Simulation summary

zinc telluride (space group P-3m1, no. 164), neutral Zn on the Te site, simulation box of 36 atoms by r²SCAN+D3(BJ) → average outward displacement of the defect's nearest neighbors 0.298 Å, maximum host-atom displacement 1.552 Å
Y2H2BrI3 (space group P3m1, no. 156), neutral vacancy on the H sublattice (site 1 of 2), simulation box of 32 atoms by r²SCAN+D3(BJ) → average outward displacement of the defect's nearest neighbors 0.063 Å, maximum host-atom displacement 0.064 Å
SrPdZnGa2 (space group I-4m2), neutral Pd vacancy, 25-atom cell by DFT (r2SCAN) → average outward displacement of the defect's nearest neighbors 0.002 Å, maximum host-atom displacement 0.234 Å
BaAl2Ti2O8 (space group P-3, no. 147), neutral vacancy on the Ti sublattice, simulation box of 26 atoms by DFT (r2SCAN) → average outward displacement of the defect's nearest neighbors 0.202 Å, maximum host-atom displacement 0.265 Å
LaPdMnGe2 (space group I-4m2, no. 119), neutral Pd on the La site, simulation box of 25 atoms by DFT (r2SCAN) → average outward displacement of the defect's nearest neighbors -0.005 Å, maximum host-atom displacement 0.135 Å
Rh3Sn7 (space group Im-3m, no. 229), neutral Rh on the Sn site (7-fold site), simulation box of 40 atoms by DFT (r2SCAN) → average outward displacement of the defect's nearest neighbors -0.091 Å, maximum host-atom displacement 0.318 Å
LaY2Al9 (space group C2/m, no. 12), neutral Y on the Al site (site 1 of 3), simulation box of 36 atoms by DFT (r2SCAN) → average outward displacement of the defect's nearest neighbors 0.102 Å, maximum host-atom displacement 0.108 Å
Ga2AlBAs4 (space group R3m), neutral B vacancy, 72-atom cell by DFT (r2SCAN) → average outward displacement of the defect's nearest neighbors 0.066 Å, maximum host-atom displacement 0.580 Å
NaScIn2Cl6 (space group R3, no. 146), neutral Sc on the In site (site 1 of 2), simulation box of 30 atoms by DFT (r2SCAN) → average outward displacement of the defect's nearest neighbors -0.472 Å, maximum host-atom displacement 0.941 Å
In5Ga2P3Sb4 (space group Cm, no. 8), neutral vacancy on the Ga sublattice (site 2 of 2), simulation box of 42 atoms by DFT (r2SCAN) → average outward displacement of the defect's nearest neighbors -0.502 Å, maximum host-atom displacement 2.166 Å
ScMo3Fe8 (space group P3m1, no. 156), neutral vacancy on the Mo sublattice (next to 12 Fe and 4 Mo), simulation box of 36 atoms by DFT (r2SCAN) (remark: doubtful) → average outward displacement of the defect's nearest neighbors -0.021 Å, maximum host-atom displacement 0.078 Å
HfZrCGe (space group P-6m2, no. 187), neutral vacancy on the Ge sublattice (next to 6 Zr), simulation box of 32 atoms by DFT (r2SCAN) → average outward displacement of the defect's nearest neighbors -0.028 Å, maximum host-atom displacement 0.089 Å